Calculated properties

When a Cl atom (in Cl3HOTa; bonded to Ta; Cl-Ta 2.38 Å; one of 2 alike) of the adsorbed product of the step O-TaCl4* + H2O → O-TaCl3(OH)* + HCl (earlier: TaCl5 binds at O-H and loses Cl as HCl) on α-cristobalite SiO2(101) with 4.9 single silanols per nm² (coverage 0.61 per nm²) is calculated with r2SCAN+rVV10 (remark: the product may have lower forms), the height along the surface normal, measured from the adsorbate-free slab's topmost heavy atom is 3.0 Å. When an O atom (bonded to C, and to Ti of the surface; O-C 1.17 Å, O-surface Ti 2.45 Å; one of 3 alike) of intact adsorbed W(CO)6 on bare TiN (100) substrate (coverage 0.86 per nm²) is calculated with r2SCAN+rVV10, the height along the surface normal, measured from the adsorbate-free slab's topmost heavy atom is 2.3 Å. We ran r2SCAN+rVV10 on a Cl atom (bonded to Ta; Cl-Ta 2.33 Å) of intact adsorbed TaCl5 on hydroxylated monoclinic HfO2(-111), with 2.3 terminal OH and 2.3 bridging OH per nm² (coverage 0.76 per nm²) (remark: a bond of the surface opens) and found that its height along the surface normal, measured from the adsorbate-free slab's topmost heavy atom is 3.4 Å. When a Zr atom (in C9H17N2Zr; bonded to 2 N and 5 C, and to 3 O of the surface) of the adsorbed product of the step O-H* + ZrCp(NMe2)3 → O-Zr(C5H5)(NMe2)2* + HNMe2 on surface-hydroxylated (0001) α-Al2O3 (areal density of bridging OH = 15.3 nm⁻²) (coverage 0.73 per nm²) is calculated with r2SCAN+rVV10 (remark: the product may have lower forms), the height along the surface normal, measured from the adsorbate-free slab's topmost heavy atom is 1.8 Å. When an N atom (in C8H24N4Ta; bonded to 2 C and Ta, and to Mo of the surface; N-C 1.45 to 1.47 Å, N-Ta 2.35 Å, N-surface Mo 2.19 Å) of reacted Ta(NMe2)5 (split into C8H24N4Ta (on Mo) and C2H6N (on Mo)) on clean (110) surface of molybdenum (coverage 0.89 per nm²) is calculated with r2SCAN+rVV10 (remark: other products may be lower), the height along the surface normal, measured from the adsorbate-free slab's topmost heavy atom is 2.3 Å. We ran r2SCAN+rVV10 on an F atom (in C4F5; bonded to C; F-C 1.42 Å; one of 4 alike) of reacted hexafluorobutadiene (split into C4F5 (on Ni and Si) and F (on Si)) on clean NiSi(010) (Pnma setting, b the shortest axis) (coverage 0.89 per nm²) (remark: the thin slab distorts; the surface is metastable, as it has a lower form; other products may be lower) and found that its height along the surface normal, measured from the adsorbate-free slab's topmost heavy atom is 1.8 Å. When an O atom (bonded to C and Si; O-C 1.42 Å, O-Si 1.64 Å) of intact adsorbed Si(OEt)4 on bare a-InGaZnO4 surface (coverage 0.86 per nm²) is calculated with r2SCAN+rVV10 (remark: one small patch, and a learned potential made the glass; at best metastable, as a reacted form is lower), the height along the surface normal, measured from the adsorbate-free slab's topmost heavy atom is 2.2 Å. We ran r2SCAN+rVV10 on an F atom (bonded to Si of the surface; F-surface Si 1.65 Å) of reacted XeF2 (split into Xe (with no bond to the surface) and 2 × F (on Si)) on amorphous Si3N4 with 4.3 NH2 and 4.3 NH per nm² (coverage 0.86 per nm²) (remark: one small patch, and a learned potential made the glass; the surface is metastable, as it has a lower form; other products may be lower) and found that its height along the surface normal, measured from the adsorbate-free slab's topmost heavy atom is -0.5 Å. When an O atom (bonded to C, and to Si of the surface; O-C 1.31 Å, O-surface Si 1.83 Å) of intact adsorbed W(CO)6 on Si(100)-p(2×2) (clean, buckled dimers) (coverage 0.85 per nm²) is calculated with r2SCAN+rVV10 (remark: at best metastable, as a reacted form is lower), the height along the surface normal, measured from the adsorbate-free slab's topmost heavy atom is 1.3 Å. When a C atom (bonded to O and Co; C-O 1.14 Å, C-Co 1.80 Å; one of 2 alike) of intact adsorbed Co(CO)3(NO) on bare CoSi2(111), ending in a Si-Co-Si trilayer (coverage 0.91 per nm²) is calculated with r2SCAN+rVV10 (remark: at best metastable, as a reacted form is lower), the height along the surface normal, measured from the adsorbate-free slab's topmost heavy atom is 2.8 Å. We ran r2SCAN+rVV10 on a Mo atom (bonded to 2 O and 2 Cl, and to 2 O of the surface) of intact adsorbed MoO2Cl2 on hydroxylated monoclinic ZrO2(-111), with 4.5 bridging OH per nm² (coverage 0.75 per nm²) (remark: a bond of the surface opens) and found that its height along the surface normal, measured from the adsorbate-free slab's topmost heavy atom is 1.0 Å.